DFT results

Q: What does SCAN+rVV10 give for ordered Cs0.5Rb0.5F [P4/mmm]?
A: The electron effective mass m* is 0.52 m_e.

Task: estimate the r2SCAN+D3(BJ)-ATM result for WTeCl4 [P-1] (remark: doubtful).
Answer: electron effective mass m* 2.56 m_e

Task: estimate the optB86b-vdW result for CdThBr6 [C2/m].
Answer: electron effective mass m* 0.54 m_e

Q: What does vdW-DF3-opt2 give for KAlS2 [C2]?
A: The electron effective mass m* is 0.36 m_e.

Q: What does r²SCAN give for Sr2BiNbO6 [C2/m]?
A: The electron effective mass m* is 0.50 m_e.

Task: estimate the GGA-PBEsol result for Sr2PbS3 [P-3m1].
Answer: electron effective mass m* 0.31 m_e

Q: What does GGA-PBEsol give for Sn2HgO2Cl2 [C2/m]?
A: The electron effective mass m* is 0.53 m_e.

Task: estimate the TASK result for RbRhSe2 [R3m].
Answer: electron effective mass m* 0.47 m_e